PBEsol with ACBN0's U's gives Ni2Mn3O8 [C2/m, #12] a theoretical electronic band gap from the ACBN0 pseudohybrid functional of 1.47 eV.